Simulation summary

HSE06 run on B replacing Si at a Si dangling bond with two C and one N back bonds near the 4H-SiC(11-20)/nitrided SiO2 interface, Δz = 0.7 Å into 4H-SiC from interface 1 (remark: one site in one model) finished: net spin moment (charge state -2) = 0.00 μB, length of the B atom's shortest bond, to N (charge state -2) = 1.587 Å, intrinsic atomic orbital (IAO) charge of the B atom (charge state -2) = -0.15 e